Relaxed structures from a DFT study of these cases:
- a Si dangling bond (backed by two Si and one O) with added S near the interface of HfO2/SiO2 on Si(001)
- a Si dangling bond (backed by two Si and one O) near the interface of HfO2/SiO2 on Si(001)

They can include metastable forms and reference structures, such as a clean host or a free molecule. Learned potentials proposed many of the starting structures, and made any amorphous part.

A periodic cell (H3Hf33O130SSi122, net moment 1 μB), relaxed in r2SCAN:
289
Lattice="10.8885 0 0 0 10.8885 0 1.0762 -0.3654 37.9438" pbc="T T T"
O 2.859 2.728 0.132
O 8.322 8.112 0.185
Si 9.465 9.268 0.246
Si 4.038 3.854 0.272
Si 1.595 1.733 0.402
Si 2.007 7.045 0.358
Si 4.107 9.385 0.398
Si 7.515 1.797 0.55
Si 7.204 6.97 0.479
Si 9.187 3.577 0.587
Si 0.246 8.145 1.525
Si 2.83 0.048 1.594
Si 5.679 2.779 1.637
Si 8.488 0.019 1.697
Si 3.033 5.461 1.704
Si 5.636 8.193 1.726
Si 0.105 2.763 1.839
Si 8.311 5.382 1.779
Si 4.275 1.374 2.956
Si 9.788 6.791 2.978
Si 1.534 9.527 2.981
Si 7.038 9.57 3.028
Si 6.931 4.1 3.143
Si 1.565 4.155 3.053
Si 4.346 6.801 3.111
Si 9.787 1.292 3.178
Si 5.632 0.023 4.365
Si 2.932 2.733 4.358
Si 8.352 2.702 4.426
Si 0.216 5.486 4.422
Si 2.915 8.185 4.37
Si 8.406 8.162 4.35
Si 5.648 5.463 4.519
Si 0.26 10.832 4.478
Si 4.289 9.538 5.745
Si 1.61 1.367 5.772
Si 6.982 1.357 5.765
Si 4.252 4.075 5.785
Si 9.739 4.087 5.758
Si 1.569 6.839 5.764
Si 7.062 6.832 5.788
Si 9.736 9.491 5.779
Si 2.955 0.011 7.145
Si 8.36 -0.013 7.099
Si 0.217 2.722 7.118
Si 5.637 2.722 7.123
Si 8.398 5.444 7.148
Si 2.908 5.464 7.119
Si 0.207 8.152 7.149
Si 5.664 8.186 7.123
Si 4.317 1.371 8.512
Si 9.717 1.351 8.457
Si 1.564 4.106 8.482
Si 7.002 4.075 8.477
Si 4.291 6.804 8.472
Si 9.747 6.801 8.525
Si 1.576 9.519 8.482
Si 7.027 9.54 8.495
Si 11.057 -0.032 9.812
Si 8.344 2.693 9.833
Si 2.96 2.776 9.831
Si 5.648 5.44 9.836
Si 2.951 8.171 9.848
Si 5.689 0.015 9.868
Si 11.1 5.434 9.879
Si 8.371 8.17 9.87
Si 1.572 1.357 11.057
Si 9.678 4.068 11.176
Si 1.589 6.811 11.212
Si 6.976 6.812 11.2
Si 4.352 9.521 11.198
Si 7.027 1.352 11.28
Si 4.325 4.106 11.258
Si 9.715 9.529 11.259
Si 2.954 0.063 12.414
Si 11.055 2.631 12.416
Si 8.314 5.44 12.549
Si 2.98 5.517 12.605
Si 5.678 8.162 12.636
Si 11.113 8.16 12.582
Si 8.336 -0.044 12.69
Si 5.681 2.729 12.655
Si 1.556 4.006 13.658
Si 1.662 9.583 13.774
Si 4.281 1.305 13.915
Si 9.787 1.319 13.931
Si 9.702 6.793 13.88
Si 7.013 4.119 14.037
Si 4.236 6.925 14.073
Si 7.016 9.47 14.139
Si 10.967 5.199 15.031
Si 2.623 2.506 15.077
Si 0.55 0.172 15.182
Si 8.752 2.981 15.197
Si 5.118 10.408 15.234
Si 5.842 5.769 15.32
Si 3.29 8.796 15.259
Si 8.258 7.823 15.465
O 1.562 1.382 15.604
O 9.893 4.092 15.661
O 7.061 6.763 15.769
S 1.537 6.181 16.05
O 3.076 3.289 16.419
O 8.201 2.207 16.526
H 5.419 -0.024 16.621
O 11.191 10.262 16.595
O 5.109 5.418 16.728
O 2.591 8.844 16.767
O 8.944 8.08 16.938
Si 1.29 9.406 17.584
O 6.476 3.565 17.88
Si 7.858 2.733 18.021
Si 2.593 3.374 17.966
O 10.036 5.905 18.006
O 1.052 3.9 18.125
Si 5.307 4.656 18.13
Si 9.818 7.5 18.196
O 11.243 8.262 18.246
O 9.216 3.481 18.527
O 2.717 1.89 18.582
O 3.823 4.217 18.641
Si 10.509 4.489 18.665
O 1.897 10.29 18.791
O 7.428 1.522 18.976
O 5.944 5.578 19.301
Si 2.07 0.806 19.571
O 9.02 7.752 19.623
O 0.589 1.379 19.941
O 6.681 10.09 19.991
O 10.728 4.761 20.235
Si 7.542 0.568 20.262
O 9.147 0.305 20.424
Si 6.38 5.206 20.818
O 2.945 0.619 20.911
Si 10.393 1.081 21.073
O 7.825 4.556 21.099
Si 9.201 8.012 21.218
Hf 5.998 8.825 21.318
O 5.277 4.174 21.451
O 6.372 6.683 21.513
O 10.362 8.982 21.588
O 7.094 1.223 21.662
O 3.252 5.783 21.673
Hf 9.717 4.495 21.839
O 10.016 2.449 21.934
O 4.144 8.26 21.896
O 7.857 8.587 22.048
O 9.324 6.607 22.083
O 2.841 3.172 22.193
Si 3.884 4.391 22.207
O 1.544 7.722 22.158
O 11.034 0.309 22.349
Si 3.009 7.211 22.377
O 5.396 10.3 22.584
Hf 3.144 1.063 22.821
Hf 0.686 9.26 23.128
O 11.291 4.847 23.158
Hf 7.581 6.661 23.331
O 2.578 9.979 23.304
Hf 6.576 0.874 23.547
O 4.906 1.989 23.597
O 1.578 1.84 23.753
O 6.467 5.035 23.826
O 3.836 4.63 23.864
Hf 10.425 1.565 23.974
O 8.399 2.006 24.024
O 8.856 4.891 23.959
O 5.879 7.641 24.043
O 3.342 7.232 24.053
Hf 4.435 9.215 24.126
Hf 1.84 3.855 24.184
Hf 10.425 6.058 24.741
O 11.457 7.852 24.665
O 10.626 10.621 24.741
O 8.723 7.475 24.792
O 6.214 10.171 24.9
Hf 7.499 3.633 25.019
Hf 5.038 5.952 24.99
O 3.711 0.368 25.062
O 10.989 3.104 25.269
O 1.374 5.506 25.48
O 6.575 1.693 25.563
Hf 4.541 2.226 25.735
O 2.712 3.034 25.909
O 5.585 4.038 25.937
Hf 2.153 7.342 26.012
O 3.713 8.799 26.032
O 6.695 6.295 26.332
O 3.757 6.049 26.513
O 8.595 9.788 26.529
O 9.78 6.015 26.615
Hf 6.812 -0.225 26.764
Hf 8.291 7.607 26.787
Hf 10.515 10.439 26.792
O 1.447 0.796 26.851
O 7.991 3.778 26.913
O 1.275 9.14 26.872
Hf 3.014 10.497 26.906
O 9.916 1.472 27.034
Hf 0.932 2.736 27.16
O 4.685 0.907 27.36
O 6.486 8.834 27.561
Hf 6.502 4.934 27.896
O 9.967 7.964 28.025
O 1.941 6.926 28.075
O 7.261 1.148 28.201
O 10.382 3.931 28.209
O 2.232 3.811 28.324
Hf 8.869 2.513 28.38
O 4.897 3.68 28.452
Hf 3.37 5.491 28.493
O 8.015 6.19 28.555
Hf 9.946 5.873 28.753
O 5.216 6.404 28.853
O 2.765 9.74 28.867
O 10.613 10.353 28.877
Hf 0.828 8.53 28.978
Hf 5.591 1.894 29.207
O 0.918 1.884 29.35
O 7.29 3.485 29.407
Hf 5.757 8.344 29.39
O 5.402 10.5 29.665
O 3.72 1.523 29.901
O 11.062 6.953 30.116
Hf 2.35 2.986 30.201
O 9.271 1.898 30.276
O 2.901 5.129 30.382
O 7.372 8.217 30.369
Hf 3.597 10.378 30.522
Hf 10.892 0.507 30.585
O 9.527 4.681 30.743
O 4.394 8.485 30.891
O 0.916 9.378 30.886
O 5.844 2.515 31.24
Hf 7.921 3.259 31.394
O 1.935 0.872 31.606
O 1.047 3.705 31.653
Si 7.701 8.418 31.938
Si 10.568 4.519 31.959
O 3.494 3.394 32.072
O 7.063 4.942 32.073
Hf 11.155 7.882 32.134
O 9.163 7.858 32.202
O 9.873 0.104 32.275
O 2.385 7.226 32.258
O 7.451 9.966 32.308
Si 4.822 2.61 32.512
Hf 2.505 5.199 32.456
O 7.801 1.721 32.63
O 11.226 5.829 32.624
O 3.2 9.85 32.701
O 6.492 7.604 32.757
Si 8.399 0.259 32.917
O 4.249 1.129 32.887
O 4.715 5.957 32.943
Si 2.736 0.487 32.992
Hf 4.046 7.966 32.956
O 9.752 3.604 33.063
Si 6.364 5.95 33.089
O 5.433 3.325 33.846
O 11.188 8.73 33.928
O 1.912 0.787 34.313
O 2.427 5.206 34.419
O 8.253 0.073 34.541
O 7.175 5.845 34.503
Si 9.972 3.447 34.723
O 3.404 7.627 34.816
O 11.497 2.892 35.066
O 9.247 7.474 35.238
O 3.476 2.547 35.328
O 8.777 2.519 35.255
O 9.628 4.921 35.279
Si 1.945 1.966 35.437
Si 5.104 2.804 35.37
Si 2.431 6.461 35.435
Si 10.745 8.145 35.355
O 6.188 1.575 35.519
Si 8.474 6.067 35.465
Si 7.801 1.249 35.551
O 11.812 6.988 35.73
O 5.432 3.811 36.614
O 10.797 9.23 36.596
O 1.853 1.274 36.902
O 2.859 5.887 36.898
O 7.853 5.998 36.966
O 8.149 0.783 37.051
H 5.833 9.591 37.132
H 10.751 3.639 37.204
O 4.102 7.882 37.869

A periodic cell (H3Hf33O130SSi122, charge +1), relaxed in r2SCAN:
289
Lattice="10.8885 0 0 0 10.8885 0 1.0762 -0.3654 37.9438" pbc="T T T"
O 2.869 2.728 0.142
O 8.334 8.112 0.198
Si 9.476 9.269 0.243
Si 4.048 3.855 0.266
Si 1.604 1.732 0.398
Si 2.02 7.046 0.352
Si 4.122 9.386 0.396
Si 7.528 1.8 0.543
Si 7.217 6.968 0.48
Si 9.201 3.58 0.584
Si 0.26 8.149 1.519
Si 2.844 0.05 1.592
Si 5.693 2.782 1.631
Si 8.501 0.022 1.693
Si 3.045 5.463 1.7
Si 5.65 8.194 1.725
Si 0.117 2.763 1.838
Si 8.329 5.383 1.782
Si 4.291 1.377 2.953
Si 1.58 4.155 3.049
Si 9.808 6.796 2.977
Si 1.548 9.528 2.977
Si 7.052 9.573 3.025
Si 6.945 4.1 3.14
Si 4.359 6.802 3.109
Si 9.799 1.292 3.175
Si 8.422 8.166 4.347
Si 5.648 0.026 4.363
Si 2.948 2.737 4.355
Si 8.365 2.702 4.423
Si 0.239 5.49 4.42
Si 2.929 8.187 4.365
Si 5.663 5.464 4.515
Si 0.274 10.833 4.472
Si 9.75 4.096 5.746
Si 4.302 9.54 5.74
Si 1.624 1.37 5.764
Si 6.999 1.357 5.768
Si 4.273 4.076 5.785
Si 1.601 6.835 5.769
Si 7.076 6.835 5.784
Si 9.755 9.493 5.776
Si 2.967 0.014 7.136
Si 8.381 -0.01 7.099
Si 0.232 2.738 7.098
Si 5.654 2.724 7.125
Si 8.407 5.444 7.142
Si 2.95 5.469 7.134
Si 0.224 8.142 7.137
Si 5.678 8.189 7.116
Si 9.733 1.379 8.44
Si 4.327 1.374 8.507
Si 1.58 4.113 8.469
Si 7.015 4.081 8.488
Si 4.342 6.808 8.503
Si 9.759 6.796 8.516
Si 1.591 9.509 8.464
Si 7.038 9.537 8.488
Si 11.075 -0.017 9.758
Si 8.356 2.703 9.839
Si 2.969 2.786 9.817
Si 2.97 8.174 9.845
Si 5.703 0.016 9.852
Si 5.71 5.447 9.896
Si 11.115 5.434 9.867
Si 8.382 8.161 9.857
Si 1.599 1.329 11.024
Si 9.723 4.056 11.185
Si 1.587 6.82 11.202
Si 4.385 9.512 11.189
Si 9.698 9.58 11.185
Si 7.024 1.36 11.271
Si 4.319 4.117 11.262
Si 7.085 6.803 11.293
Si 3.003 0.073 12.392
Si 11.04 2.538 12.369
Si 11.129 8.27 12.476
Si 5.676 2.739 12.639
Si 2.968 5.535 12.613
Si 5.693 8.157 12.644
Si 8.309 -0.065 12.664
Si 8.465 5.406 12.679
Si 1.609 3.875 13.572
Si 1.685 9.624 13.738
Si 4.3 1.309 13.928
Si 9.763 1.263 13.916
Si 6.992 4.107 14.05
Si 9.771 7.069 13.955
Si 4.245 6.93 14.074
Si 6.961 9.504 14.161
Si 10.981 4.787 14.966
Si 2.638 2.458 15.087
Si 0.546 0.162 15.168
Si 8.618 2.836 15.181
Si 5.841 5.773 15.327
Si 3.266 8.791 15.255
Si 5.078 10.421 15.267
S 0.508 6.715 15.458
Si 8.18 7.923 15.506
O 1.547 1.375 15.628
O 9.757 4 15.628
O 7.084 6.747 15.745
O 3.017 3.359 16.377
O 8.13 2.099 16.541
O 11.168 10.225 16.554
H 5.381 -0.025 16.657
O 5.089 5.452 16.728
O 2.491 8.701 16.726
O 8.86 8.151 16.98
Si 1.258 9.387 17.573
O 6.435 3.558 17.813
Si 2.542 3.431 17.936
Si 7.81 2.719 18.018
O 1.015 4.06 17.969
O 9.967 5.949 18.026
Si 5.291 4.663 18.123
Si 9.745 7.544 18.226
O 11.191 8.279 18.261
O 9.186 3.495 18.435
O 2.606 1.954 18.552
O 3.787 4.248 18.607
Si 10.453 4.522 18.645
O 1.924 10.32 18.702
O 7.379 1.559 19.022
O 5.947 5.558 19.291
Si 2.032 0.819 19.544
O 8.956 7.793 19.639
O 11.421 1.335 19.908
O 6.641 10.097 20
O 10.719 4.7 20.208
Si 7.504 0.568 20.287
O 9.107 0.295 20.421
Si 6.384 5.201 20.818
O 2.919 0.636 20.869
Si 10.357 1.065 21.073
O 7.827 4.536 21.066
Si 9.173 8.026 21.239
Hf 5.978 8.826 21.343
O 5.271 4.176 21.439
O 6.385 6.683 21.498
O 10.357 8.977 21.578
O 7.07 1.224 21.683
O 3.239 5.777 21.661
Hf 9.708 4.487 21.846
O 4.124 8.248 21.848
O 9.998 2.443 21.921
O 9.301 6.601 22.063
O 1.53 7.714 22.149
O 7.844 8.604 22.078
O 2.843 3.163 22.175
Si 3.877 4.389 22.201
O 11.01 0.3 22.343
Si 2.997 7.207 22.365
O 5.357 10.31 22.593
Hf 3.144 1.057 22.8
O 11.286 4.839 23.143
Hf 0.677 9.252 23.129
Hf 7.572 6.666 23.342
O 2.567 9.977 23.28
Hf 6.561 0.864 23.57
O 4.89 1.985 23.603
O 1.576 1.828 23.733
O 6.461 5.036 23.813
O 3.826 4.63 23.854
O 8.851 4.882 23.942
Hf 10.419 1.554 23.979
O 8.394 1.995 24.026
O 3.335 7.238 24.039
O 5.864 7.646 24.022
Hf 4.413 9.222 24.144
Hf 1.835 3.845 24.178
Hf 10.42 6.046 24.744
O 11.451 7.842 24.66
O 10.627 10.612 24.739
O 8.725 7.469 24.791
O 6.204 10.159 24.907
Hf 7.488 3.627 25.014
Hf 5.029 5.948 24.983
O 3.702 0.35 25.059
O 10.988 3.097 25.26
O 1.371 5.496 25.469
O 6.566 1.687 25.565
Hf 4.53 2.218 25.742
O 2.703 3.027 25.9
O 5.575 4.032 25.92
Hf 2.143 7.332 26.014
O 3.703 8.787 26.04
O 6.691 6.287 26.315
O 3.749 6.041 26.505
O 8.589 9.784 26.527
O 9.78 6.006 26.614
Hf 6.802 -0.239 26.776
O 1.442 0.79 26.85
Hf 8.287 7.601 26.791
Hf 10.507 10.433 26.796
O 7.985 3.771 26.904
O 1.266 9.132 26.871
Hf 3.003 10.488 26.915
O 9.912 1.468 27.027
Hf 0.926 2.729 27.163
O 4.678 0.894 27.359
O 6.49 8.816 27.562
Hf 6.497 4.927 27.889
O 9.96 7.956 28.025
O 1.932 6.914 28.071
O 7.258 1.141 28.199
O 10.377 3.925 28.205
O 2.232 3.8 28.32
Hf 8.864 2.506 28.379
O 4.896 3.666 28.435
Hf 3.364 5.483 28.491
O 8.008 6.185 28.547
Hf 9.941 5.865 28.757
O 5.212 6.391 28.846
O 2.755 9.731 28.87
O 10.607 10.346 28.875
Hf 0.821 8.523 28.98
Hf 5.588 1.89 29.206
O 0.914 1.878 29.346
O 7.288 3.484 29.402
Hf 5.759 8.329 29.394
O 5.4 10.485 29.654
O 3.721 1.514 29.9
O 11.058 6.946 30.115
Hf 2.348 2.976 30.201
O 9.267 1.893 30.273
O 2.902 5.119 30.379
O 7.373 8.205 30.375
Hf 3.599 10.368 30.52
Hf 10.889 0.501 30.586
O 9.526 4.677 30.741
O 4.394 8.475 30.89
O 0.908 9.371 30.886
O 5.842 2.511 31.236
Hf 7.918 3.254 31.393
O 1.934 0.867 31.605
O 1.046 3.699 31.65
Si 7.701 8.412 31.943
Si 10.568 4.514 31.957
O 3.493 3.387 32.072
O 7.065 4.937 32.078
Hf 11.154 7.875 32.136
O 9.163 7.853 32.21
O 9.871 0.102 32.276
O 2.386 7.219 32.257
O 7.449 9.962 32.308
Si 4.822 2.604 32.51
Hf 2.505 5.193 32.456
O 7.798 1.718 32.631
O 11.226 5.823 32.624
O 3.2 9.844 32.696
O 6.491 7.599 32.763
Si 8.397 0.255 32.916
O 4.25 1.122 32.885
O 4.715 5.95 32.946
Si 2.736 0.481 32.99
Hf 4.047 7.96 32.956
O 9.753 3.598 33.062
Si 6.365 5.945 33.094
O 5.435 3.318 33.844
O 11.195 8.722 33.93
O 1.917 0.782 34.314
O 2.424 5.202 34.42
O 8.254 0.07 34.542
O 7.177 5.84 34.509
Si 9.975 3.443 34.72
O 3.405 7.623 34.817
O 11.498 2.887 35.071
O 9.251 7.47 35.246
O 3.48 2.544 35.333
O 8.78 2.517 35.258
O 9.633 4.917 35.28
Si 1.948 1.962 35.435
Si 5.107 2.8 35.367
Si 2.433 6.457 35.434
Si 10.75 8.14 35.356
Si 7.804 1.246 35.55
O 6.191 1.573 35.526
Si 8.479 6.062 35.465
O 11.817 6.986 35.742
O 5.438 3.81 36.611
O 10.801 9.23 36.596
O 1.86 1.272 36.904
O 2.869 5.886 36.899
O 7.865 5.992 36.972
O 8.155 0.781 37.052
H 5.852 9.593 37.133
H 10.773 3.65 37.208
O 4.116 7.884 37.871

A periodic cell (H3Hf33O130SSi122, charge +1), relaxed in r2SCAN:
289
Lattice="10.8885 0 0 0 10.8885 0 1.0762 -0.3654 37.9438" pbc="T T T"
O 2.857 2.73 0.154
O 8.321 8.112 0.209
Si 9.465 9.266 0.235
Si 4.037 3.855 0.261
Si 2.008 7.041 0.342
Si 1.591 1.732 0.392
Si 4.11 9.385 0.387
Si 7.516 1.796 0.534
Si 7.203 6.966 0.469
Si 9.19 3.577 0.576
Si 0.247 8.142 1.523
Si 2.831 0.048 1.591
Si 5.681 2.777 1.634
Si 8.488 0.02 1.694
Si 3.031 5.46 1.704
Si 5.635 8.192 1.723
Si 0.101 2.761 1.839
Si 8.313 5.377 1.777
Si 4.275 1.373 2.947
Si 1.564 4.153 3.044
Si 9.789 6.788 2.969
Si 1.533 9.527 2.973
Si 7.039 9.569 3.018
Si 6.93 4.099 3.137
Si 4.344 6.801 3.104
Si 9.784 1.291 3.174
Si 8.406 8.159 4.348
Si 5.632 0.022 4.362
Si 2.931 2.73 4.357
Si 8.35 2.702 4.429
Si 0.215 5.482 4.421
Si 2.913 8.184 4.37
Si 5.645 5.461 4.517
Si 0.258 10.829 4.476
Si 4.288 9.537 5.738
Si 1.608 1.365 5.767
Si 6.98 1.354 5.761
Si 4.251 4.073 5.78
Si 9.737 4.085 5.756
Si 1.568 6.836 5.759
Si 7.06 6.829 5.782
Si 9.735 9.487 5.773
Si 2.954 0.007 7.145
Si 8.358 -0.017 7.1
Si 0.216 2.719 7.122
Si 5.634 2.719 7.125
Si 8.395 5.442 7.15
Si 2.907 5.46 7.121
Si 0.205 8.149 7.15
Si 5.662 8.183 7.124
Si 9.713 1.347 8.453
Si 4.314 1.367 8.508
Si 1.562 4.103 8.481
Si 6.998 4.073 8.474
Si 4.29 6.802 8.469
Si 9.744 6.799 8.523
Si 1.575 9.515 8.478
Si 7.023 9.536 8.493
Si 11.055 -0.035 9.816
Si 8.338 2.688 9.836
Si 2.957 2.772 9.837
Si 5.646 5.437 9.843
Si 5.685 0.011 9.874
Si 11.098 5.432 9.885
Si 2.948 8.168 9.852
Si 8.368 8.166 9.877
Si 1.574 1.346 11.056
Si 9.673 4.063 11.171
Si 1.586 6.809 11.212
Si 6.971 6.811 11.203
Si 4.35 9.513 11.198
Si 7.022 1.348 11.281
Si 4.322 4.101 11.26
Si 9.711 9.527 11.258
Si 2.95 0.056 12.429
Si 11.052 2.624 12.422
Si 8.313 5.433 12.562
Si 2.975 5.513 12.613
Si 5.673 8.155 12.65
Si 11.11 8.155 12.59
Si 8.333 -0.049 12.696
Si 5.679 2.727 12.666
Si 1.55 4 13.646
Si 1.659 9.572 13.782
Si 4.281 1.301 13.92
Si 9.786 1.31 13.931
Si 9.704 6.786 13.878
Si 7.012 4.114 14.046
Si 4.226 6.922 14.082
Si 7.015 9.465 14.139
Si 10.985 5.198 15.049
Si 2.613 2.512 15.088
Si 0.546 0.165 15.198
Si 8.756 2.974 15.213
Si 5.121 10.409 15.249
Si 5.837 5.766 15.336
Si 3.284 8.795 15.281
Si 8.266 7.814 15.481
O 1.557 1.38 15.596
O 9.901 4.088 15.647
O 7.063 6.758 15.759
S 1.529 6.22 16.046
O 3.063 3.306 16.416
O 8.209 2.196 16.532
H 5.435 -0.021 16.631
O 11.192 10.256 16.602
O 5.099 5.428 16.736
O 2.593 8.854 16.782
O 8.951 8.076 16.942
Si 1.288 9.406 17.609
O 6.485 3.578 17.845
Si 7.857 2.735 18.03
Si 2.59 3.375 17.975
O 10.035 5.901 18.001
O 1.054 3.913 18.118
Si 5.312 4.656 18.138
Si 9.818 7.493 18.212
O 11.242 8.258 18.255
O 9.221 3.48 18.52
O 2.709 1.883 18.564
O 3.829 4.207 18.641
Si 10.51 4.491 18.678
O 1.89 10.295 18.804
O 7.406 1.535 18.983
O 5.952 5.574 19.301
Si 2.071 0.814 19.583
O 9.014 7.748 19.624
O 0.593 1.394 19.946
O 6.682 10.092 19.988
O 10.731 4.766 20.24
Si 7.541 0.57 20.266
O 9.15 0.32 20.401
Si 6.386 5.21 20.825
O 2.956 0.629 20.91
Si 10.389 1.089 21.073
O 7.831 4.555 21.091
Si 9.201 8.016 21.222
Hf 5.998 8.833 21.327
O 5.28 4.179 21.45
O 6.38 6.69 21.51
O 10.369 8.986 21.571
O 7.102 1.22 21.668
O 3.255 5.786 21.669
O 10.013 2.456 21.933
Hf 9.716 4.499 21.851
O 4.144 8.262 21.885
O 9.324 6.611 22.083
O 7.862 8.597 22.052
O 2.846 3.174 22.192
Si 3.886 4.395 22.208
O 1.546 7.724 22.152
O 11.023 0.311 22.346
Si 3.01 7.214 22.373
O 5.391 10.31 22.586
Hf 3.151 1.068 22.828
Hf 0.686 9.262 23.123
O 11.294 4.852 23.157
Hf 7.583 6.671 23.337
O 2.576 9.983 23.298
Hf 6.578 0.876 23.555
O 4.91 1.997 23.602
O 1.577 1.842 23.748
O 6.469 5.043 23.822
O 3.837 4.636 23.863
Hf 10.425 1.566 23.976
O 8.4 2.011 24.025
O 8.858 4.894 23.955
O 3.344 7.239 24.049
O 5.88 7.649 24.038
Hf 4.432 9.221 24.129
Hf 1.842 3.858 24.184
Hf 10.428 6.06 24.744
O 11.46 7.854 24.66
O 10.628 10.621 24.738
O 8.728 7.48 24.794
O 6.213 10.173 24.901
Hf 7.499 3.637 25.018
Hf 5.04 5.957 24.987
O 3.711 0.372 25.057
O 10.991 3.109 25.267
O 1.377 5.508 25.48
O 6.577 1.696 25.567
Hf 4.543 2.232 25.74
O 2.713 3.036 25.906
O 5.587 4.043 25.933
Hf 2.153 7.346 26.009
O 3.713 8.802 26.032
O 6.697 6.296 26.328
O 3.758 6.053 26.511
O 8.596 9.79 26.529
O 9.781 6.015 26.616
Hf 6.811 -0.226 26.766
O 1.446 0.799 26.849
Hf 8.291 7.609 26.789
Hf 10.514 10.441 26.789
O 7.991 3.779 26.912
O 1.274 9.142 26.869
Hf 3.012 10.5 26.904
O 9.916 1.475 27.029
Hf 0.93 2.738 27.157
O 4.684 0.906 27.36
O 6.49 8.83 27.561
Hf 6.502 4.935 27.893
O 9.967 7.964 28.025
O 1.938 6.925 28.073
O 7.262 1.146 28.202
O 10.382 3.931 28.21
O 2.232 3.811 28.323
Hf 8.868 2.513 28.376
O 4.897 3.675 28.444
Hf 3.368 5.493 28.487
O 8.014 6.19 28.555
Hf 9.945 5.873 28.75
O 5.215 6.401 28.852
O 2.763 9.738 28.863
O 10.613 10.353 28.875
Hf 0.828 8.531 28.973
Hf 5.59 1.894 29.203
O 0.917 1.884 29.35
O 7.288 3.485 29.406
Hf 5.759 8.34 29.387
O 5.399 10.493 29.659
O 3.722 1.52 29.904
O 11.061 6.955 30.118
Hf 2.351 2.985 30.197
O 9.269 1.898 30.276
O 2.902 5.13 30.381
O 7.373 8.215 30.37
Hf 3.595 10.375 30.515
Hf 10.891 0.508 30.581
O 9.525 4.68 30.746
O 4.395 8.481 30.891
O 0.919 9.378 30.884
O 5.846 2.51 31.24
Hf 7.92 3.256 31.388
O 1.936 0.873 31.607
O 1.049 3.706 31.651
Si 7.701 8.42 31.937
Si 10.569 4.519 31.957
O 3.495 3.395 32.071
O 7.065 4.939 32.075
Hf 11.154 7.88 32.123
O 9.162 7.862 32.21
O 9.874 0.102 32.275
O 2.384 7.227 32.259
O 7.448 9.968 32.307
Hf 2.505 5.2 32.446
Si 4.822 2.61 32.507
O 7.803 1.725 32.64
O 11.225 5.829 32.625
O 3.204 9.851 32.702
O 6.492 7.604 32.758
Si 8.4 0.259 32.912
O 4.249 1.134 32.9
O 4.714 5.956 32.943
Hf 4.048 7.967 32.947
Si 2.738 0.487 32.99
O 9.758 3.602 33.066
Si 6.364 5.951 33.084
O 5.432 3.327 33.844
O 11.196 8.724 33.927
O 1.915 0.786 34.315
O 2.423 5.201 34.416
O 8.256 0.07 34.54
O 7.174 5.844 34.503
Si 9.974 3.446 34.718
O 3.408 7.625 34.819
O 11.497 2.893 35.077
O 9.251 7.471 35.249
O 3.478 2.546 35.344
O 8.784 2.518 35.268
O 9.629 4.917 35.287
Si 10.751 8.139 35.347
Si 1.945 1.966 35.43
Si 5.104 2.802 35.361
Si 2.433 6.458 35.422
Si 7.803 1.248 35.541
O 6.19 1.578 35.526
Si 8.476 6.064 35.455
O 11.818 6.989 35.746
O 5.431 3.809 36.613
O 10.795 9.227 36.595
O 1.85 1.275 36.902
O 2.864 5.88 36.893
O 8.144 0.776 37.048
O 7.854 5.995 36.964
H 5.836 9.591 37.123
H 10.768 3.652 37.204
O 4.102 7.882 37.876
